Calculated properties

the TiMoN2(11-20) surface in P-6m2 (8.7 Å thick film) was studied in DFT-PBEsol, where its density of states within about 0.2 eV of the Fermi level equals 0.673 states/eV per atom. the Fe2CoPd(110) surface in P4/mmm (5.8 Å thick film) was studied in DFT-PBE, where its density of states within about 0.2 eV of the Fermi level equals 0.719 states/eV per atom, its spin polarisation near the Fermi level equals -56.04 % and its largest spin moment on one atom equals 2.973 μB. A thin (110)-oriented layer of ruthenium aluminide (~11 Å thick, outermost Al replaced by Ta) was studied in DFT-r2SCAN (remark: doubtful), where its density of states within about 0.2 eV of the Fermi level equals 0.599 states/eV per atom. Within DFT-r2SCAN, the beta-cobalt aluminide(110) surface (6.0 Å thick film) is found to have a density of states within about 0.2 eV of the Fermi level of 0.734 states/eV per atom. RuMnO4 in Cmmm was studied in DFT-PBE (remark: doubtful), where its density of states within about 0.2 eV of the Fermi level equals 0.481 states/eV per atom, its spin polarisation near the Fermi level equals 31.93 % and its largest spin moment on one atom equals 2.350 μB. the rock-salt tantalum monocarbide(110) surface (4.7 Å thick film) was studied in optB88-vdW, where its density of states within about 0.2 eV of the Fermi level equals 0.700 states/eV per atom. Within rev-vdW-DF2, TaSiC2 in R3m is found to have a density of states within about 0.2 eV of the Fermi level of 0.392 states/eV per atom and a mean Fermi velocity of 3.594 10⁵ m/s. the IrCu(11-20) surface in P-6m2 (8.0 Å thick film) was studied in DFT-PBEsol, where its density of states within about 0.2 eV of the Fermi level equals 1.118 states/eV per atom. Within DFT-PBE, the YFe2Si2(100) surface in I4/mmm (5.9 Å thick film) (remark: doubtful) is found to have a density of states within about 0.2 eV of the Fermi level of 1.177 states/eV per atom. Within DFT (LDA), the Ni3Sn2Bi2(001) surface in C2/m (5.2 Å thick film) is found to have a density of states within about 0.2 eV of the Fermi level of 0.652 states/eV per atom. Within DFT-r2SCAN, CuPt-type GaAs0.5Sb0.5 (remark: doubtful) is found to have a density of states within about 0.2 eV of the Fermi level of 0.015 states/eV per atom. Within DFT-PBE, the (100) surface of RuNiSi4 in C2/m (12.5 Å film) is found to have a density of states within about 0.2 eV of the Fermi level of 0.371 states/eV per atom. Within DFT-PBE, the (001) surface of GaBi in P4/nmm (14.1 Å film) (remark: doubtful) is found to have a density of states within about 0.2 eV of the Fermi level of 0.295 states/eV per atom. Within DFT-PBEsol, the Ga3SbS4(100) surface in I4/mmm (10.8 Å thick film) (remark: doubtful) is found to have a density of states within about 0.2 eV of the Fermi level of 0.356 states/eV per atom. Within DFT-PBEsol, Ti2Cu in I4/mmm is found to have a density of states within about 0.2 eV of the Fermi level of 0.602 states/eV per atom and a mean Fermi velocity of 3.286 10⁵ m/s. Within DFT-PBE, the CoZn(10-10) surface in P63/mmc (6.8 Å thick film) is found to have a density of states within about 0.2 eV of the Fermi level of 0.905 states/eV per atom, a spin polarisation near the Fermi level of -59.27 % and a largest spin moment on one atom of 1.532 μB. The (100) surface of TiMoN in I-4m2 (6.4 Å film) was studied in DFT-PBE, where its density of states within about 0.2 eV of the Fermi level equals 0.892 states/eV per atom. Within DFT-r2SCAN, the AgCuAl2(100) surface in Imm2 (8.7 Å thick film) is found to have a density of states within about 0.2 eV of the Fermi level of 0.387 states/eV per atom. the hexagonal close-packed lutetium(0001) surface (16.4 Å thick film) was studied in DFT-r2SCAN, where its density of states within about 0.2 eV of the Fermi level equals 2.098 states/eV per atom. Within DFT-r2SCAN, the ordered Zr0.5Ti0.5Si(100) surface in Pmn21 (7.4 Å thick film) is found to have a density of states within about 0.2 eV of the Fermi level of 0.536 states/eV per atom. the anti-rutile dititanium nitride(001) surface (6.0 Å thick film) was studied in DFT-PBEsol, where its density of states within about 0.2 eV of the Fermi level equals 1.067 states/eV per atom. Within DFT-PBE, the FeB-type titanium monosilicide(001) surface (7.5 Å thick film) is found to have a density of states within about 0.2 eV of the Fermi level of 1.077 states/eV per atom. the NaCl-type lutetium bismuthide(001) surface (6.1 Å thick film) was studied in WC (remark: doubtful), where its density of states within about 0.2 eV of the Fermi level equals 0.126 states/eV per atom. A thin (010)-oriented layer of TiSnO4 (~10 Å slab cut parallel to {110} of the tetragonal parent structure, with S occupying the outermost O sites) was studied in DFT-PBE, where its density of states within about 0.2 eV of the Fermi level equals 0.126 states/eV per atom. Within PW91, the TiWAl6(010) surface in C2/m (9.5 Å thick film) is found to have a density of states within about 0.2 eV of the Fermi level of 0.527 states/eV per atom. Within DFT-PBEsol, the D019 WCo3(0001) surface (4.0 Å thick film) is found to have a density of states within about 0.2 eV of the Fermi level of 1.134 states/eV per atom, a spin polarisation near the Fermi level of -67.66 % and a largest spin moment on one atom of 0.781 μB. the MgMn2Ir(100) surface in Ama2 (4.5 Å thick film) was studied in DFT-PBE (remark: not the ground state), where its density of states within about 0.2 eV of the Fermi level equals 0.946 states/eV per atom, its spin polarisation near the Fermi level equals -38.90 % and its largest spin moment on one atom equals 3.797 μB. The (100) surface of HfTiGa2As2 in C2 (4.4 Å film) was studied in DFT-PBE (remark: doubtful), where its density of states within about 0.2 eV of the Fermi level equals 0.287 states/eV per atom. the Ti2CSi(100) surface in Imm2 (7.3 Å thick film) was studied in DFT-PBEsol, where its density of states within about 0.2 eV of the Fermi level equals 0.965 states/eV per atom. Within DFT-PBE, the NiPt(11-20) surface in R-3m (5.4 Å thick film) is found to have a density of states within about 0.2 eV of the Fermi level of 1.857 states/eV per atom, a spin polarisation near the Fermi level of -70.72 % and a largest spin moment on one atom of 0.921 μB. Co2Pd in P-3m1 was studied in RPBE, where its density of states within about 0.2 eV of the Fermi level equals 0.877 states/eV per atom, its mean Fermi velocity equals 3.651 10⁵ m/s, its spin polarisation near the Fermi level equals -63.71 % and its largest spin moment on one atom equals 1.806 μB. Within DFT-r2SCAN, the PtPdSi(10-10) surface in P-62m (22.4 Å thick film) is found to have a density of states within about 0.2 eV of the Fermi level of 0.216 states/eV per atom.